Simulation summary

With PBEsol on HSE06 geometries, we obtain for C on O's site next to La on Hf's site in HfO2 [Pca21] (charge 0, spin 1/2, on the O site with 4 Hf at a mean 2.18 Å, about C1 symmetry, nucleus: C with 1 O at 1.41 Å, 3 Hf at 2.14 to 2.57 Å and 1 La at 2.58 Å, part of the defect and with the most spin) (remark: the electron may be partly the host's own) a carbon-13 contact hyperfine coupling of 29.6 MHz, a ¹³C anisotropic hyperfine parameter b (A∥ = a + 2b) of 49.7 MHz and a net spin within the atom's Voronoi cell of 0.538 electrons.
With PBEsol, we obtain for the band of the Mo-Cl stretch of Cl bonded to Mo (mixed with the skeletal bend at Mo bonded to Cl, Ge and two O; one mode per cell) at the reacting site after the step Ge-H* + MoO2Cl2 → Ge-MoO2Cl* + HCl on H-terminated Ge(111) (one H per surface Ge atom) (1.2 nm² per periodic cell) (remark: not checked against measurements; the product may have lower forms) an absolute IR intensity A per cell (E-field perpendicular to the surface) of 15 km/mol.
Calculations on a freestanding (110) thin film (t = 2.27 nm) of molybdenum disilicide [I4/mmm, No. 139] (conduction along [1-1-1] at 300 K, 10 atomic planes thick) with PBEsol on rescaled r2SCAN geometries (remark: not checked against measurements) yield a ballistic conductance normalised to width of 8.02 G₀/nm, a ballistic conductance per unit area of 0.275 ×10¹⁵ S/m², a ratio of ballistic conductance per cross-sectional area to that of the bulk of 1.77 and a relative conductivity σ/σ_bulk (constant-τ approximation, same τ for both) of 1.07.
Calculations on the point defect Mg_i in zinc-blende aluminum phosphide (net charge +2 e) with PBEsol (partly with r2SCAN force constants) + T-matrix (remark: not checked against measurements; the defect's scattering is probably a little low; a charged defect's resonance can depend on the cell's size) yield a frequency of the lowest phonon-scattering resonance, sharp or broad, determined from scattering phase shifts of 5.9 THz.
Calculations on the gas-phase dissociation MgCp(OtBu)⁻ → MgCp + OtBu⁻ with ωB97M-V//ωB97X-D3(BJ) (remark: not checked against measurements; the ion is at best metastable) yield a ΔE_diss(0 K) of 2.40 eV.
Calculations on the point defect Bi_Ga in gallium arsenide (net spin moment: 0 μB for charge +2, 1 μB for charge +1) with HSE06 (remark: such values missed their lab check) yield a 0 K emission peak width (FWHM) for capture of a CBM electron by the +2 charge state of 0.13 eV and a PL band width W(0 K) for hole capture by the +1 state of 0.12 eV.
Calculations on a C atom (in C2H5Zn; bonded to 2 H, C and Zn) of the adsorbed product of the step N-H* + ZnEt2 → N-ZnEt* + C2H6 on TiN(111) with a full NH adlayer extending the nitrogen sublattice (surface concentration Γ = 1.08 nm⁻²) with r2SCAN ΔSCF on r2SCAN+rVV10 geometries (remark: its lab check passed, but had no case like this; an idealized termination; the product may have lower forms; the hole is probably overscreened in this small cell) yield a BE(C 1s) relative to the Fermi edge with single-line experimental calibration of 284.73 eV.
Calculations on O_i–Se_Si in silicon (charge +1, spin 1/2, about Cs symmetry, nucleus: Se with 4 Si at 2.43 to 2.59 Å, part of the defect, 2.59 Å from the atom with the most spin) with r2SCAN on HSE06 geometries (remark: probably depends on the cell's size; the isotropic part lacks core polarization; in a test radical the isotropic part was over 25% off the all-electron value) yield an isotropic part of the ⁷⁷Se hyperfine interaction of 1440 MHz and a ⁷⁷Se dipolar hyperfine constant T (A∥ = A_iso + 2T) of -10.1 MHz.
Calculations on the reaction WCl6* + H* → WCl5* + HCl* on Si-terminated tetragonal WSi2(112) precovered with 7.2 H per nm² (1.24 nm² cell) with rev-vdW-DF2 (remark: this method missed its lab check on clean surfaces' barriers; the layer rearranges into a higher form than its reference, and a lower one may exist; a ligand has nearly left the adsorbed molecule) yield a reaction barrier referenced to the separately adsorbed reactants of 2.06 eV.
With HSE06, we obtain for a near-interfacial V_Ge center in a GeO2-on-Ge(001) stack (0.9 Å into the Ge from interface 1, at a site bonded to 2 Ge + 2 O, Fermi level at the VBM of Ge, against Ge) (remark: one site in one model; the defect moves or rebonds away from this site; not converged with the cell's size; not checked against measurements) a defect formation energy in charge state -4 of 4.48 eV.
Calculations on the etch step (*CH2)SiF3 + H2O(g) → *CH3 + SiF3(OH)(g) (H2O breaking the last Si-C back bond) on α-cristobalite SiO2(101) with 4.9 single silanols per nm² (1.63 nm² cell) with r2SCAN+rVV10 yield a theoretical electronic gap of the starting thin slab model, counting surface states of 6.72 eV, a theoretical electronic gap of the thin slab model at the TS geometry, counting surface states of 5.80 eV and a theoretical thin-slab E_gap incl. surface states after reaction and desorption of any volatile product of 6.56 eV.
With HISS, we obtain for the point defect V_Ga in gallium phosphide (net spin moment: 3 μB for charge 0, 2 μB for charge -1) (remark: the spin is unsure; such values missed their lab check) a relaxation energy in charge state 0, from the equilibrium geometry of charge state -1 of 0.28 eV, a Huang-Rhys parameter for charge state 0, from the relaxed geometry of charge state -1 of 20, an effective harmonic phonon energy of the q = 0 potential energy curve in the 0/-1 configuration coordinate diagram of 13 meV, a relaxation energy in charge state -1, from the equilibrium geometry of charge state 0 of 0.39 eV, a Huang-Rhys parameter for charge state -1, from the relaxed geometry of charge state 0 of 21 and an effective harmonic phonon energy of the q = -1 potential energy curve in the 0/-1 configuration coordinate diagram of 18 meV.
With rev-vdW-DF2, we obtain for cyclo[CH2CHCHCH2CHCHCHCH] adsorbed on Rh(100) (remark: this method missed its lab check) an adsorption energy E_ads (negative = bound) of -3.73 eV and a formation energy with CH4(g) and H2(g) as reference states of 5.72 eV.
Calculations on the point defect Al_i in zirconium silicate [I41/amd, No. 141] with r2SCAN with HSE06 band edges (remark: a lower state may be missing; such peaks were too low in GaN) yield a photoluminescence peak energy for radiative recombination of a valence-band hole with the defect in charge state +1 of 2.26 eV.
With rev-vdW-DF2, we obtain for an Al(CH3)2 adsorbate on Al-terminated RuAl(100) bearing 14.9 F atoms nm⁻² (slab cell with a surface area of 1.07 nm²) (remark: the surface itself rearranges) a net Bader charge of the adsorbate of 0.95 e, a work function change upon adsorption, ΔΦ of -0.45 eV and a highest harmonic vibrational frequency of the adsorbate of 3013 cm^-1.
Calculations on ruthenium [Fm-3m, No. 225] (constant hydrostatic P = 4 GPa, tension ∥ [111], other σ_ij relaxed, σ and ε referenced to the state under P alone) with PBEsol (remark: past the first instability in r2SCAN) yield a true tensile stress at 5% strain of 28.1 GPa, a true tensile stress at 7.5% strain of 38.5 GPa, a true tensile stress at 10% strain of 46.5 GPa, a true tensile stress at 12.5% strain of 52.1 GPa, a true tensile stress at 15% strain of 55.7 GPa and a true tensile stress at 17.5% strain of 57.4 GPa.
With r2SCAN+rVV10, we obtain for a surface Ta atom (bonded to 10 Ta, and to Si of the adsorbate; level with the adsorbate-free surface's top heavy atom) beside the adsorbed product of the step SiH4 → SiH3* + H* on bare Ta(110) (coverage 0.81 per nm²) (remark: the product may have lower forms) a d_min(Ta–Ta) of 2.78 Å, a d_max(Ta–Ta) of 3.41 Å and a Ta(surface)-Si(adsorbate) bond distance of 2.63 Å.
With HSE06, we obtain for an O atom (bonded to 1 Zn at 1.93 Å and 2 Hf at 2.00 to 2.16 Å; 3.5 Å from the defect's centre; 1.2 Å into the amorphous HfO2 from the interface) at an O vacancy (charge +2; 2.0 Å into the amorphous InGaZn4O7 from the interface) in a stack of amorphous HfO2/amorphous InGaZn4O7 heterostructure (remark: one small model of the interface; includes a wider rearrangement of the stack; atoms move off their sites) a q_O (IAO, ground state) of -0.94 e.
Calculations on Mn_Ga–In_Ga in gallium nitride (charge +2, spin 1, about C1 symmetry, nucleus: Mn with 4 N at 1.78 to 1.82 Å, part of the defect and with the most spin) with PBEsol on HSE06 geometries (remark: not checked against measurements) yield a ⁵⁵Mn NQCC (eQV_zz/h) of -9.21 MHz.
Calculations on a C atom (bonded to O and Co, and to N of the surface; one of 2 alike) of intact adsorbed dicobalt hexacarbonyl tert-butylacetylene on bare β-Si3N4(0001) (coverage 0.67 per nm²) with r2SCAN+rVV10 (remark: the surface is metastable, as it has a lower form; partly dissociated, with a bond stretched by over 18%; at best metastable, as a reacted form is lower; a bond of the surface opens) yield a bond distance R(C–O) of 1.33 Å, a bond distance R(C–Co) of 2.02 Å, a r(C_ads–N_surf) of 1.29 Å and a vertical distance above the highest heavy atom of the adsorbate-free surface of 0.6 Å.
With r2SCAN+rVV10//rev-vdW-DF2, we obtain for an adlayer of atomic Ni on Ni/Si-terminated NiSi(010) (axes b < a < c) (slab cell with a surface area of 1.16 nm²) (remark: not checked against measurements; the surface itself rearranges; lies above a mixture of thinner and denser layers in rev-vdW-DF2; may be far too high, as forms that rebuild the surface were set aside) an E_form per adsorbate (mean, 13.9 nm⁻², μ_Ni = bulk Ni) of 0.00 eV.
Calculations on the point defect Nb_In in indium phosphide (charge +2, atom: P with 1 Nb at 2.40 Å and 3 In at 2.66 Å, 2.4 Å from the defect) with r2SCAN ΔSCF (remark: such values missed their lab check, which had only other elements; one k-point can split like atoms by about 0.3 eV) yield a ΔBE(P 2p) vs. defect-free bulk of 0.63 eV, an initial-state component of the phosphorus 2p XPS chemical shift, referenced to the defect-free host of 0.65 eV and a final-state contribution to the P 2p core-level shift relative to the perfect crystal of -0.02 eV.
With r2SCAN, we obtain for antipolar o-ZrO2 (Pbca) with 6.25% Er cation substitution compensated by 1.56% vacancies on the O sublattice (in-plane cell vectors of the polar phase's (111) plane scaled by +2% biaxial strain, own orientation of lowest energy, one special quasi-random Zr30Er2O63 cell) (remark: not checked against measurements) a shortest cell edge in the pseudocubic setting of 5.112 Å, an intermediate axis length of the pseudocubic unit cell of 5.165 Å and a longest edge of the pseudocubic cell of 5.317 Å.
With r2SCAN, we obtain for one sulfur atom introduced into the amorphous W2N structure (averaged over cells) (remark: not checked against measurements; the glass itself settled at a saddle, which makes this unsure; a cell of the glass isn't fully settled; the settled glass's own saddles weren't calculated, which makes the barrier unsure; an unconverged hop may be higher; leaves out a cell with no converged saddle; a learned potential made the glass) a zero-point correction to the activation energy of permeation (from triplet S2 gas) of 0.03 eV.
Calculations on the cleavage of the Ti-O bond in Ti(OSiH3)2(OH)-OSiH3 (a model cluster for Ti silicate) by aqueous HCl (3 more waters included explicitly, 1 mol dm⁻³ etchant with its components already associated, metal first takes up the new ligand) with r2SCAN-D4/SMD//B3LYP-D4 (remark: this method missed its lab check; includes the metal's uptake of water; the metal may hold too few waters; forms with a further bridge, which can be much lower, were left out) yield a free energy of the pre-reaction complex with respect to the isolated reactants at 25 °C of -20.0 kJ mol⁻¹, a Gibbs energy of activation Δ‡G for TS1 measured from the isolated reactants (formation of the Ti-Cl bond, 25 °C) of 29.7 kJ mol⁻¹, a Gibbs free energy of the intermediate (bond intact, new non-water ligand on the metal) relative to the separated reactants at 25 °C of 7.2 kJ mol⁻¹, a G(TS2) − G(separated reactants) for the Ti–O bond-breaking step at 25 °C of 33.1 kJ mol⁻¹ and a relative free energy of the product complex (PC) at 25 °C, with the sum of the isolated reactants set to zero of 10.1 kJ mol⁻¹.
With HSE06 ΔSCF on r2SCAN geometries, we obtain for H_i–Mo_W in 2H-tungsten disulfide [P63/mmc, No. 194] (2H polytype, at the measured lattice, charge +1, atom: W with 1 H at 1.85 Å and 6 S at 2.39 to 2.44 Å, 1.9 Å from the defect) (remark: such values missed their lab check, which had only other elements) a ΔBE(W 4f) vs. defect-free bulk of 0.87 eV.
With rev-vdW-DF2, we obtain for CH3NC(CH3)NCH2 adsorbed on Al-terminated NiAl(100) (remark: this method missed its lab check) an adsorption energy E_ads (negative = bound) of -4.25 eV and a formation energy E_f with respect to gaseous CH4, NH3 and H2 of 1.89 eV.
Calculations on Pt on Si's site in 4H-SiC [P63mc] (4H polytype, charge 0, spin 1, on the hexagonal site of Si, about Cs symmetry, nucleus: Pt with 4 C at 2.03 to 2.09 Å, part of the defect and with the most spin) with r2SCAN on HSE06 geometries (remark: transition-metal guests' couplings missed their lab check; the ground state is unsure; much of the isotropic part may be the PAW potential's error; the orbital term is left out, and may be large; in a test radical the isotropic part was over 25% off the all-electron value) yield an isotropic ¹⁹⁵Pt hyperfine coupling constant A_iso of -463 MHz.
Calculations on one P atom captured by the Ti monovacancy in titanium disilicide [Fddd, No. 70] with RPBE on rescaled r2SCAN geometries (remark: not checked against measurements; the lowest interstitial has a host atom off its site, which may take a high barrier to reach; in the undisturbed crystal it would dissolve less, bind to vacancies more strongly and perhaps move faster) yield a log10 of the vacancy-to-host-atom ratio at which half of the phosphorus is trapped at 100 °C of -27.5, a log10 of the vacancy-to-host-atom ratio at which half of the phosphorus is trapped at 400 °C of -15.3 and a log10 of the vacancy-to-host-atom ratio at which half of the phosphorus is trapped at 800 °C of -9.6.
With RPBE on r2SCAN+rVV10 geometries, we obtain for FE PbTiO3 (tetragonal, P4mm, (001) orientation) between the O-terminated (110) faces of two IrO2 electrodes shorted together (11 cation planes thick, ending in TiO2, rutile IrO2 strained to fit the film, abrupt single-domain model) (remark: the same calculation in r2SCAN+rVV10 missed its lab check; an electrode reconstructed; a band edge is near the Fermi level in r2SCAN+rVV10, so carriers may spill into the film; includes any change in the interface's bonding) a change in electron Schottky barrier height on polarization reversal (P away from minus toward the electrode) of 0.48 eV.
Calculations on a SiH3Cl adsorbate on Si-terminated Mo3Si(110) bearing 5.9 I atoms nm⁻² (slab cell with a surface area of 1.35 nm²) with RPBE//rev-vdW-DF2 (remark: the same calculation in rev-vdW-DF2 missed its lab check on clean surfaces; it binds differently on the clean surface) yield a weakening of adsorption relative to the clean surface (positive if weaker) of 1.01 eV.
With r2SCAN, we obtain for Co on Mg's site in MgZn7Se8 [F-43m] (an ordered alloy) a d_min(Co–Se), q = +1 of 2.39 Å, an off-centre displacement of the Co atom at charge +1 of 0.01 Å, a d_min(Co–Se), q = 0 of 2.42 Å, an off-centre displacement of the Co atom at charge 0 of 0.01 Å, a d_min(Co–Se), q = -1 of 2.39 Å and an off-centre displacement of the Co atom at charge -1 of 0.13 Å.